formula, space group, system, method, remark, result
barium zirconate (BaZrO3), No. 167, "interstitial zirconium (Zr_{i}), under the most favorable growth conditions for the defect", r²SCAN with HSE06 band edges, -, E_form at the VBM (q = +4) -9.11 eV; E_form at the VBM (q = +2) -1.34 eV; E_form at the VBM (q = +1) 2.57 eV
C7H7LiO4, No. 14, "chlorine-on-oxygen substitution (ClO), 4e site (0.07, 0.14, 0.79), in equilibrium with the decomposition products of the host", r²SCAN+rVV10 with HSE06 band edges, further charges may be stable, E_form at the VBM (q = +1) -0.14 eV
potassium hexahydroxoplumbate(IV) (K2Pb(OH)6), No. 148, "interstitial potassium (K_{i}), reservoirs: phases into which the host would decompose", r²SCAN with HSE06 band edges, -, E_form at the VBM (q = +1) -0.98 eV
NbCuO3, No. 12, "titanium-on-niobium substitution (TiNb), 4h site at (0, 0.2, 0.5), under the most favorable growth conditions for the defect", r²SCAN with HSE06 band edges, further charges may be stable, E_form at the VBM (q = 0) 0.61 eV; E_form at the VBM (q = -1) 1.10 eV
cesium scandium molybdate (CsScMo2O8), No. 164, "interstitial oxygen (O_{i}), under the most favorable growth conditions for the defect", r²SCAN with HSE06 band edges, -, E_form at the VBM (q = +2) 0.22 eV; E_form at the VBM (q = +1) 0.69 eV
orthorhombic lanthanum indate, No. 62, "interstitial indium (In_{i}), under the most favorable growth conditions for the defect", r²SCAN with HSE06 band edges, further charges may be stable, E_form at the VBM (q = +2) 0.18 eV
Hf3TiO8, I-42m, "Hf on Ti's site, in the growth that favours it most", r²SCAN with HSE06 band edges, further charges may be stable, E_form at the VBM (q = 0) 0.42 eV
Nb9O25P, No. 82, "molybdenum-on-niobium substitution (MoNb), 8g site at (0.11, 0.22, -0.01), under growth conditions most favorable to the defect", r²SCAN with HSE06 band edges, "further charges may be stable; By its imaginary polar vibration the perfect crystal would distort at 0 K, and these numbers are for the undistorted form", E_form at the VBM (q = +1) -2.67 eV; E_form at the VBM (q = 0) 0.15 eV
W2Ba3O9, No. 167, "tungsten vacancy (VW), under the most favorable growth conditions for the defect", r²SCAN with HSE06 band edges, -, E_form at the VBM (q = -2) 10.08 eV; E_form at the VBM (q = -3) 13.27 eV; E_form at the VBM (q = -4) 16.67 eV; E_form at the VBM (q = -5) 20.32 eV; E_form at the VBM (q = -6) 23.70 eV
Ba4B2ON4, Cmce, "C on O's site, in the growth that favours it most", r²SCAN with HSE06 band edges, -, E_form at the VBM (q = +4) -2.86 eV; E_form at the VBM (q = +3) -1.49 eV; E_form at the VBM (q = +1) 1.70 eV
brannerite-type CdV2O6, C2/m, "interstitial Cd, in the growth that favours it most", r²SCAN with HSE06 band edges, further charges may be stable, E_form at the VBM (q = +1) 0.41 eV
LiSbF6, R-3, "interstitial F, in the growth that favours it most", r²SCAN with HSE06 band edges, -, E_form at the VBM (q = +1) 0.72 eV
TaY3O7, No. 20, "tungsten-on-tantalum substitution (WTa), under the most favorable growth conditions for the defect", r²SCAN with HSE06 band edges, further charges may be stable, E_form at the VBM (q = +1) -2.87 eV; E_form at the VBM (q = 0) 0.64 eV; E_form at the VBM (q = -1) 4.81 eV; E_form at the VBM (q = -2) 8.85 eV; E_form at the VBM (q = -3) 13.18 eV
Zr3La4O12, No. 1, "hafnium-on-lanthanum substitution (HfLa), Wyckoff position 1a at (0.56, 0.09, 0.26), chemical potentials most favourable to the defect", r²SCAN with HSE06 band edges, -, E_form at the VBM (q = 0) 0.87 eV
baddeleyite-type hafnia, -, "gold-on-hafnium substitution (AuHf), under the most favorable growth conditions for the defect", r²SCAN with HSE06 band edges, -, E_form at the VBM (q = 0) 3.99 eV; E_form at the VBM (q = -1) 5.23 eV; E_form at the VBM (q = -2) 8.58 eV; E_form at the VBM (q = -3) 12.40 eV
Ca2Mg(PO4)2·2H2O, No. 2, "calcium-on-magnesium antisite defect (CaMg), under the most favorable growth conditions for the defect", r²SCAN with HSE06 band edges, -, E_form at the VBM (q = 0) 0.75 eV
strontium orthogermanate (Sr2GeO4), No. 14, "arsenic-on-germanium substitution (AsGe), under the most favorable growth conditions for the defect", r²SCAN with HSE06 band edges, -, E_form at the VBM (q = 0) 1.34 eV
BABF (BaAl(BO3)F2), No. 190, "barium vacancy (VBa), under the most favorable growth conditions for the defect", r²SCAN with HSE06 band edges, -, E_form at the VBM (q = +2) 5.17 eV
defect chalcopyrite HgAl2Se4, I-4, "Mn on Al's site, site 2c at 0 0.5 0.25, in the growth that favours it most", r²SCAN with HSE06 band edges, further charges may be stable, E_form at the VBM (q = +3) 0.68 eV; E_form at the VBM (q = +2) 0.12 eV; E_form at the VBM (q = +1) 0.38 eV; E_form at the VBM (q = 0) 0.94 eV
alpha-TiNBr, Pmmn, "S on N's site, in equilibrium with the phases into which the crystal would decompose", r²SCAN+rVV10 with HSE06 band edges, further charges may be stable, E_form at the VBM (q = +1) -0.45 eV
A-type yttria, -, "lanthanum-on-yttrium substitution (LaY), under the most favorable growth conditions for the defect", r²SCAN with HSE06 band edges, -, E_form at the VBM (q = +1) -0.20 eV; E_form at the VBM (q = 0) 0.33 eV; E_form at the VBM (q = -1) 5.80 eV; E_form at the VBM (q = -2) 11.33 eV
Ruddlesden-Popper HfSr2O4, No. 139, "interstitial oxygen (O_{i}), under the most favorable growth conditions for the defect", r²SCAN with HSE06 band edges, "further charges may be stable; The perfect crystal gains by a distortion that a defect or a carrier set off in another calculation, so it is probably unstable at 0 K, and these numbers are for the undistorted form", E_form at the VBM (q = 0) 0.94 eV
Ta6Sr3Si4O26, No. 189, "iron-on-tantalum substitution (FeTa), under the most favorable growth conditions for the defect", r²SCAN with HSE06 band edges, further charges may be stable, E_form at the VBM (q = +3) 0.35 eV; E_form at the VBM (q = +2) 0.20 eV; E_form at the VBM (q = +1) 1.26 eV
bismuth orthoborate (BiBO3), No. 14, "europium-on-bismuth substitution (EuBi), under the most favorable growth conditions for the defect", r²SCAN with HSE06 band edges, -, E_form at the VBM (q = 0) 0.61 eV